{"formula": "InP", "sg": "P6_3mc", "case": "shear displacement of 1/3[-1-123] across the (11-22) slip plane, glide plane in the 1.33 Å interlayer gap", "xc": "HSE06 on r2SCAN geometries", "remark": "not checked against measurements", "unstable stacking fault energy γ_usf with in-plane relaxation also allowed [mJ/m²]": 1510}
{"formula": "an adlayer of dmap on Si-terminated NiSi2(111)", "case": "1.54 nm² cell, dmap: 1-dimethylamino-2-propoxide", "xc": "rev-vdW-DF2", "eΦ at an adsorbate coverage of 2.6 per nm² [eV]": 3.31, "adsorbate Bader charge, averaged over the adlayer, at 2.6 adsorbates/nm² [e]": -0.83, "eΦ at an adsorbate coverage of 3.3 per nm² [eV]": 3.22, "adsorbate Bader charge, averaged over the adlayer, at 3.3 adsorbates/nm² [e]": -0.83, "eΦ at an adsorbate coverage of 3.9 per nm² [eV]": 3.46, "adsorbate Bader charge, averaged over the adlayer, at 3.9 adsorbates/nm² [e]": -0.82}
{"formula": "W-substituted Σ5 (310)[001] STGB (Al site) of CsCl-type NiAl", "case": "solute coverage 1.29 atoms/nm²", "xc": "r2SCAN + Landauer transport", "remark": "this method missed its lab check on pure metals' clean boundaries; may not be converged", "solute contribution to the specific grain boundary resistance [fΩ m²]": 0.365, "resistance-area product [fΩ m²]": 0.940, "average electron reflection coefficient [%]": 48.5, "G/A (Landauer) [×10¹⁵ S/m²]": 0.5157}
{"formula": "gaseous SnCl2", "xc": "ωB97M-V//PBE0-D3(BJ)", "ground-state spin multiplicity, M = 2S + 1": 1}
{"formula": "compacted SiO2 glass", "case": "one H2O molecule", "xc": "rev-vdW-DF2 on r2SCAN+rVV10 geometries", "remark": "not checked against measurements; the glass is a bond-switching model", "solution energy at the most stable site (relative to the free gas, negative if bound, median of 5 cells) [eV]": -0.49}
{"formula": "4H-SiC", "case": "W substitutional on Si, Wyckoff 2a site, 4-fold coordinated by C, mean neighbour distance 1.88 Å", "xc": "r²SCAN", "nearest-neighbor W-C distance (charge state 0) [Å]": 2.03, "W displacement from the ideal lattice site, charge state 0 [Å]": 0.11}
{"formula": "elementary step MoO(OH)I2* + H* → MoOI2* + H2O* on Mo(111)", "xc": "harmonic transition-state theory on RPBE//rev-vdW-DF2", "remark": "the barrier may be far too high, as the path may not begin at the reactant's lowest pose; probably too high; only an estimate, as no saddle converged", "log10 of the site-normalized forward rate constant in s⁻¹ at unit coverages, 200 °C": -12.4, "log10 of the site-normalized forward rate constant in s⁻¹ at unit coverages, 300 °C": -7.8, "log10 of the site-normalized forward rate constant in s⁻¹ at unit coverages, 400 °C": -4.5}
{"formula": "δ′-NbN", "xc": "RPBE//rev-vdW-DF2", "remark": "not checked against measurements", "heat of formation [eV per atom]": -0.93, "lab value": "NbN (phase not stated): formation enthalpy = -56.2 kcal/mol (298 K)"}
{"formula": "anatase TiO2", "sg": "I4_1/amd", "case": "Ga substitutional on Ti", "xc": "DD-RSH-CAM", "remark": "this charge state isn't settled", "nearest-neighbor Ga-O distance (charge state +3) [Å]": 1.83, "Ga displacement from the ideal lattice site, charge state +3 [Å]": 0.30, "nearest-neighbor Ga-O distance (charge state +2) [Å]": 1.80, "Ga displacement from the ideal lattice site, charge state +2 [Å]": 0.56, "nearest-neighbor Ga-O distance (charge state -1) [Å]": 1.97, "Ga displacement from the ideal lattice site, charge state -1 [Å]": 0.00}
{"formula": "a-InGaZnO4 obtained at a quenching rate of 270 K ps⁻¹", "case": "O atom (bonded to 1 In, 2 Ga and 1 Zn; 3.56 Å from the defect) at an O vacancy holding two H (charge +2; as one H on metal and a hydroxyl; the missing O was bonded to 1 In, 1 Ga and 2 Zn; nearest metals Ga at 1.8 Å, In at 2.1 Å, Zn at 2.4 Å, Zn at 2.5 Å and In at 3.5 Å)", "xc": "r²SCAN", "remark": "not checked against measurements; a learned potential made the glass; without the cell's charged background, about 0.2 eV higher per unit of positive charge; with the core hole its sign may differ", "O 1s BE shift (initial state only) vs. mean O BE of the defect-free film [eV]": 0.73, "initial-state ΔBE(O 1s) vs. the same atom without the defect [eV]": 0.32}
{"formula": "Nb-doped SnO2 (P42/mnm, 4.17% of Sn sites substituted, 1.1×10²¹ cm⁻³)", "case": "regularly spaced neutral dopants, constrained to the pristine r2SCAN cell, no SO coupling", "xc": "HSE06 on r2SCAN geometries", "remark": "not checked against measurements", "mean energy of the lowest majority-spin Nb d level in the conduction band (above the valence band edge) [eV]": 2.94, "bottom of the lowest majority-spin Nb d level in the conduction band (above the valence band edge) [eV]": 2.93, "top of the lowest majority-spin Nb d level in the conduction band (above the valence band edge) [eV]": 2.94, "electron filling of the lowest-lying majority-spin niobium d level within the conduction band [%]": 100, "share on Nb of the lowest majority-spin Nb d level in the conduction band [%]": 76}
{"formula": "wurtzite ZnO", "sg": "P63mc", "case": "Bi on Zn's site, with the pure elements as reservoirs", "xc": "r2SCAN with HSE06 band edges", "remark": "not checked against measurements", "defect formation enthalpy with the Fermi energy at midgap [eV]": 1.45, "q minimizing the formation energy E_f(q) at EF = Eg/2 above the VBM [e]": 1}
{"formula": "BH3 adsorbed on Rh(111) precovered with 1.3 acac per nm²", "case": "1.57 nm² cell, acac: acetylacetonate", "xc": "optB88-vdW//rev-vdW-DF2", "remark": "the same calculation in rev-vdW-DF2 missed its lab check on clean surfaces; the clean surface's cell may differ in width", "shift in adsorption energy vs. the clean surface (positive if weaker) [eV]": -0.01}
{"formula": "ruthenium (0001) bearing a complete H adlayer in the fcc positions", "case": "C atom (in C3H7O; bonded to 3 H and C; one of 2 alike) of reacted acetone (turned into C3H7O (with H from the slab, on Ru)), adsorbate coverage of 0.99 per nm²", "xc": "PBEsol ΔSCF on r2SCAN+rVV10 geometries", "remark": "other products may be lower; the hole is probably overscreened in this small cell", "BE(C 1s) relative to the Fermi edge with single-line experimental calibration [eV]": 284.72}
{"formula": "the gas-phase dissociative ionization e⁻ + CClBr2 → CClBr + Br⁺ + 2 e⁻", "xc": "ωB97M-V//ωB97X-D3(BJ)", "remark": "not checked against measurements", "thermodynamic threshold energy at 0 K [eV]": 13.88}
{"formula": "saddle point for the gas-phase WO2Cl2 + H2 → W(OH)2Cl2 addition", "case": "on the singlet surface", "xc": "ωB97X-D3(BJ)", "imag. freq. (abs. value) [cm⁻¹]": 2106, "W···H separation in the additional bonding contact between the reactants [Å]": 2.42, "Mayer bond order of the extra tungsten–hydrogen bond connecting the two reactant fragments": 0.18, "Hirshfeld partial charge summed over the first reactant's atoms [e]": -0.10}
{"formula": "the gas-phase reaction WF4 + H2 → WHF3 + HF", "xc": "ωB97M(2)//PBE0-D3(BJ)", "remark": "not checked against measurements", "reaction enthalpy change, ΔH_rxn (298 K) [kJ/mol]": 122.0}
{"formula": "amorphous indium gallium zinc oxide with an atomic ratio of In:Ga:Zn = 10:1:1", "case": "In atom (bonded to 5 O; 3.52 Å from the defect) (the lower in coupling of 2 such) at an O vacancy holding two H (charge 0; as two H on metals; the missing O was bonded to 2 In, 1 Ga and 1 Zn; nearest metals Ga at 2.2 Å, Zn at 2.2 Å, In at 2.2 Å, In at 2.3 Å and In at 3.6 Å)", "xc": "HSE06 on r2SCAN geometries", "remark": "such values missed their lab check, which had only other elements; a learned potential made the glass", "nuclear quadrupole interaction constant C_Q(¹¹⁵In) [MHz]": 92}
{"formula": "La_Al in the Ru(0001)/a-Al2O3/Ru(0001) stack", "case": "site coordinated to 3 O and 2 Ru, 2.8 Å from the electrode's surface plane at interface 1, 10.5×10¹³ cm⁻²", "xc": "HSE06", "remark": "one site in one model; the defect moves or rebonds away from this site; includes another atom's leaving its site; run without spin", "Bader electrons gained by the electrode from the defect": 0.08, "Bader charge of the La atom [e]": 2.08}
{"formula": "the gas-phase dissociative electron attachment e⁻ + Mg(NH2)(NEtMe) → Mg(NEtMe) + NH2⁻", "xc": "ωB97M-V//ωB97X-D3(BJ)", "remark": "not checked against measurements", "thermodynamic threshold energy at 0 K [eV]": 3.03}
{"formula": "gas-phase dissociation Mo(iPrCp)⁺ (rearranged) → Mo + iPrCp⁺ (rearranged)", "xc": "ωB97M-V//ωB97X-D3(BJ)", "remark": "not checked against measurements", "dissociation energy D_0 [eV]": 3.90}
{"formula": "short-circuited CoAl(001)/AlN(0001)/CoAl(001) capacitor with a wurtzite film and Al-terminated electrodes", "case": "t = 8 cation planes, CoAl (CsCl type) strained to film, abrupt, single-domain, planes numbered along +P", "xc": "r2SCAN+rVV10", "remark": "not checked against measurements", "average Bader charge of the cations in cation plane 1 [e]": 2.39, "average Bader charge of the cations in cation plane 2 [e]": 2.40, "average Bader charge of the cations in cation plane 3 [e]": 2.40, "average Bader charge of the cations in cation plane 4 [e]": 2.40, "average Bader charge of the cations in cation plane 5 [e]": 2.40, "average Bader charge of the cations in cation plane 6 [e]": 2.40}
{"formula": "amorphous indium gallium zinc oxide with an atomic ratio of In:Ga:Zn = 1:3:2", "case": "O atom (neighbours Ga at 1.84 Å (which has 4 O), Ga at 1.84 Å (3 O), Ga at 2.03 Å (5 O); 3.23 Å from the defect) at an O vacancy holding one H (charge 0; as H on metal; the missing O was bonded to 2 Ga and 1 Zn; nearest metals Ga at 1.6 Å, Ga at 1.9 Å, Zn at 2.2 Å, Ga at 3.2 Å and Ga at 3.3 Å)", "xc": "r²SCAN", "remark": "a learned potential made the glass; this form is never the stable one in HSE06", "Ns↑ − Ns↓ in the atom's PAW sphere [electrons]": 0.006, "p-projected spin density integrated over the atomic PAW sphere [electrons]": 0.044}
{"formula": "TiSi", "sg": "Pnma", "case": "antisite–interstitial pair (Ti_Si + Si_i), lowest-energy structure identified", "xc": "RPBE + dilute-defect thermodynamics", "remark": "not checked against measurements", "effective formation energy at 300 °C in the stoichiometric crystal [eV]": 5.52, "Arrhenius formation energy at 300 °C in Si-rich material (0.2 at.% excess Si) [eV]": 7.15, "Arrhenius formation energy at 300 °C in Ti-rich material (0.2 at.% excess Ti) [eV]": 3.94}